Simulation summary

With GGA-PBEsol, we obtain for the band of the Si-O stretch of OH bonded to Si (mixed with the bend of OH bonded to Si; motion of the slab's own bonds; 5 modes per cell) at the reacting site before the step Hf-O-H* + AlMe3 → Hf-O-AlMe2* + CH4 (earlier: HfCl4 binds at O-H and loses Cl as HCl, then H2O replaces the grafted group's Cl with OH, releasing HCl (three times)) on α-cristobalite SiO2(101) with 4.9 single silanols per nm² (1.6 nm² cell) (remark: not checked against measurements; rough, from few k-points) an IR intensity per cell summed over both in-plane directions of 450 km/mol.
With HSE06 ΔSCF on r2SCAN geometries, we obtain for a Ga atom (with a share of the trapped electrons; neighbours O at 1.83, 1.89 and 1.95 Å; nearest metal Ga at 2.52 Å; 1.42 Å from the defect) at an O vacancy (charge 0; the missing O was bonded to 3 Ga; nearest metals Ga at 1.4 Å, Ga at 1.8 Å, Ga at 2.2 Å, Ga at 2.8 Å and Ga at 3.0 Å) in am-Ga₂O₃ (remark: not checked against measurements; a learned potential made the glass) a Ga 2p core-level binding energy shift relative to the Ga average in the defect-free film of -0.24 eV.
With r2SCAN+rVV10 + transition-state theory with a kT/h prefactor, we obtain for an ordinary Hf–O bond near the interface between the HfO₂ film and the Ge(001) surface (1.8 Å into the amorphous HfO2 from interface 1, the upper (001) face of Ge against HfO2, total charge 0, reaction: among the atoms of Hf-O + H2O, a step that breaks Ge-Ge, O-Hf, O-Hf, Hf-O and O-H and forms Ge-O, Hf-O, Hf-O and O-H) (remark: one path at one site in one model; a more direct path may be much lower; an end point may not be fully relaxed; the path dips below its start; r2SCAN's zero-point terms may not suit the hybrids; not checked against measurements) a log10 kf (kf in s⁻¹, ZPE-corrected) at 125 °C of -5.5 and a log10 kf (kf in s⁻¹, ZPE-corrected) at 400 °C of 2.3.
Calculations on interstitial Ni in zircon-type hafnium(IV) silicate (growth conditions chosen to minimise the dopant's formation energy, Ni chemical potential 0 eV referenced to the element) with r2SCAN with HSE06 band edges (remark: a lower state may be missing; not checked against measurements) yield a midgap formation energy of 3.53 eV.
With r2SCAN with semicore states, we obtain for an O atom (bonded to 1 In and 2 Ga at 1.87 to 2.15 Å) in amorphous InGaO_x (In/Ga = 1/2) (no defects, quench #5) (remark: such values missed their lab check; a learned potential made the glass) a ¹⁷O quadrupolar coupling constant C_Q of 5.52 MHz.
With r²SCAN, we obtain for an O atom (bonded to 3 Ga; 2.94 Å from the defect) at interstitial H (charge -1; as a hydroxyl; nearest metals Zn at 2.2 Å, Zn at 2.4 Å, Ga at 2.5 Å, Ga at 3.0 Å and Ga at 3.0 Å) in amorphous GaZnO_x (Ga/Zn = 1/1) (remark: such values missed their lab check; a learned potential made the glass; metals trap two of the electrons; includes a lasting rearrangement of the glass) a ¹⁷O quadrupolar coupling constant C_Q of 6.17 MHz and an asymmetry ηQ of the quadrupole coupling tensor of 0.26.
With GGA-PBEsol, we obtain for the band of the skeletal bend at N bonded to two C and Hf (mixed with the skeletal bend at Hf bonded to C and three N; symmetric Hf-N stretch of N bonded to two C and Hf; one mode per cell) at the reacting site after the step C-H* + Hf(NMe2)4 → C-Hf(NMe2)3* + HNMe2 on diamond(111), with one H on each top C atom (0.9 nm² cell) (remark: the product may have lower forms) a harmonic vibrational wavenumber ν̃ of 312 cm^-1.
Calculations on a self-supporting film (orientation (100), thickness 2.94 nm) of cubic Ni (nickel) [Fm-3m, No. 225] (17-layer slab) with RPBE on rescaled PBEsol geometries yield a maximum atomic magnetic moment of 0.74 Bohr magnetons, a minimum atomic magnetic moment m_min (negative when opposite to the largest moment) of 0.65 Bohr magnetons and a net total of the atom-resolved magnetic moments (17-atom cell) of 11.40 Bohr magnetons.
With HSE06 ΔSCF on r2SCAN+rVV10 geometries, we obtain for a Cl atom (bonded to Ta; Cl-Ta 2.29 Å; one of 2 alike) of intact adsorbed TaCl5 on amorphous InGaZnO4 with 6.9 OH per nm² (coverage 0.86 per nm²) (remark: not checked against measurements; one small patch, and a learned potential made the glass; the surface is metastable, as it has a lower form; at best metastable, as a reacted form is lower; a bond of the surface opens) a Cl 2p3/2 core-level shift vs. the mean of the 5 Cl atoms bonded to Ta in gas-phase TaCl₅ of -1.97 eV.
Calculations on W incorporated on the Al sublattice in normal spinel magnesium aluminium oxide with r2SCAN with HSE06 band edges (remark: spin-orbit coupling matters here, and is left out; less sure for a partly filled d or f shell; the host's gap may be too narrow) yield a (2+/+) double donor level above the valence band of 2.95 eV, a (2+/+) double donor level below the conduction band of 4.23 eV, a (+/0) donor level above the valence band of 4.05 eV, a (+/0) donor level below the conduction band of 3.14 eV, a (0/-) acceptor level above the valence band of 6.69 eV and a (0/-) acceptor level below the conduction band of 0.49 eV.
With r²SCAN, we obtain for an In atom (bonded to 5 O; 3.91 Å from the defect) at interstitial H (charge +1; as a hydroxyl; nearest metals Ga at 2.7 Å, In at 2.7 Å, In at 2.8 Å, In at 2.9 Å and In at 3.0 Å) in amorphous mixed oxide of indium, gallium and zinc in the atomic proportions 4:1:1 (remark: not checked against measurements; a learned potential made the glass; includes a lasting rearrangement of the glass; without the cell's charged background, about 0.2 eV higher per unit of positive charge; with the core hole its sign may differ) an initial-state indium 1s core-electron binding energy minus its mean value in the film without defects of 0.02 eV and an initial-state ΔBE(In 1s) vs. the same atom without the defect of 0.02 eV.
With r²SCAN, we obtain for InGaZnO₄:As (R3m, 11.1% substitution on the Ga site, [As] = 1.4×10²¹ cm⁻³) (Ga and Zn on separate crystal planes, periodically arranged neutral dopants, cell fixed to the undoped r2SCAN one, site point group m, spin-orbit interaction omitted) (remark: not checked against measurements; another form is close in energy, and other methods may prefer it) a calculated VBM-referenced mean energy of the in-gap impurity band (IB) of 1.18 eV, a calculated bottom of the impurity band in the band gap, measured from the valence band maximum of 0.78 eV, a calculated upper edge of the in-gap impurity band relative to the VBM of 1.28 eV, an occupied fraction of the impurity-derived gap states of 100 %, an As site-projected character of the impurity band (IB) within the bandgap of 23 % and a projection of the in-gap impurity band onto the atoms adjacent to As of 54 %.